Simulation summary

amorphous InGaZnO4, O atom (bonded to 1 Ga and 3 Zn; 2.87 Å from the defect) at an O vacancy holding two H (charge +2; as one H on metal and a hydroxyl; the missing O was bonded to 3 In and 1 Zn; nearest metals Zn at 1.7 Å, In at 2.2 Å, In at 2.3 Å, In at 2.5 Å and Zn at 3.0 Å) | HSE06 on r²SCAN geometries (remark: such values missed their lab check; a learned potential made the glass; the sign means little, as η is near 1) | ¹⁷O quadrupolar coupling constant C_Q -1.93 MHz